Simulation summary

Within HSE06 hybrid DFT, Pd3Te2(0001) (R32) (7.9 Å thick film) (remark: doubtful: it includes the strain energy of another functional's geometry) is found to have a surface energy γ of 1.1 J m-2.
MgYPd(001) (Pnma) (8.6 Å thick film) was studied in PET-MAD-S 1.6 (machine-learned potential), where its surface energy γ equals 1.2 J m-2.
Nb8W(110) (I4/mmm) (13.8 Å thick film) was studied in HSE06 hybrid DFT (remark: doubtful: it includes the strain energy of another functional's geometry), where its surface energy γ equals 2.3 J m-2.
Ti4C2SSe(11-20) (P-6m2) (8.0 Å thick film) was studied in DFT (PBEsol), where its surface energy γ equals 2.4 J m-2.
HfPo(001) (Fm-3m) (8.9 Å thick film) was studied in r2SCAN meta-GGA, where its surface energy γ equals 0.2 J m-2.
Within r2SCAN meta-GGA, Fe2Pd8Ag(100) (C2/m) (13.2 Å thick film) is found to have a surface energy γ of 1.9 J m-2.
Within DFT (PBEsol), In4PAs3(10-10) (R-3m) (3.4 Å thick film) is found to have a surface energy γ of 0.6 J m-2.
Within HSE06 hybrid DFT, Ag5Cu(010) (Amm2) (4.2 Å thick film) (remark: doubtful: it includes the strain energy of another functional's geometry) is found to have a surface energy γ of 0.9 J m-2.